Simulation summary

Crystal & System & Method & Remark & ⟨Zn–X⟩ bond length [Å] & Shortest bond distance involving zinc [Å] & Effective coordination number of Zn & Maximum Zn displacement from the ideal position [Å] & ⟨Ca–X⟩ bond length [Å] & Shortest bond distance involving calcium [Å] \\
\hline
CaO in the rock-salt structure with Zn occupying 8 of the 16 Ca sites in the cell & single stress-free SQS cell, P1 & r²SCAN+rVV10 & not checked against measurements & 2.118 & 1.972 & 4.8 & 0.30 & 2.325 & 2.186 \\